{"formula": "Nb2O3", "sg": "C2/c", "case": "interstitial Ni", "xc": "r2SCAN meta-GGA", "M_tot(host cell + one Ni atom) − M_tot(host cell) [Bohr magnetons]": 0.00}
{"formula": "CuGeAsTe", "sg": "R3m", "case": "point defect Ni_i", "xc": "r2SCAN+rVV10", "M_tot(host cell + one Ni atom) − M_tot(host cell) [Bohr magnetons]": 0.00}